Within DFT (r2SCAN), NaV3O7 (Pmmn) is found to have an atomic volume of 12 Å3/atom. Ag7Ba8RbTe8F8 (I-4m2) (no spin) was studied in r2SCAN+rVV10, where its atomic volume equals 26 Å3/atom. W2Mo (Fmmm) was studied in DFT (r2SCAN), where its atomic volume equals 16 Å3/atom. Within r2SCAN+rVV10, InZn2AgTe4 (I-4) is found to have an atomic volume of 31 Å3/atom. Within r2SCAN+rVV10, CsAgHfSe3 (Cmcm) is found to have an atomic volume of 27 Å3/atom. Within DFT (r2SCAN), Al6Fe5 (Immm) is found to have an atomic volume of 13 Å3/atom. Within DFT (r2SCAN), ZnFeMn6N2 (P4/mmm) is found to have an atomic volume of 12 Å3/atom. Within DFT (r2SCAN), Be7AgMg8Si16P32 (I-4) is found to have an atomic volume of 19 Å3/atom. CuGeAsSe (R3m) was studied in DFT (r2SCAN), where its atomic volume equals 22 Å3/atom. Zn24Hg7SrSe32 (Cm) was studied in HSEsol, where its atomic volume equals 24 Å3/atom. Within DFT (r2SCAN), VSc17B36 (R-3m) is found to have an atomic volume of 10 Å3/atom. Within r2SCAN+rVV10, Be2TeSe (P-4m2) is found to have an atomic volume of 20 Å3/atom.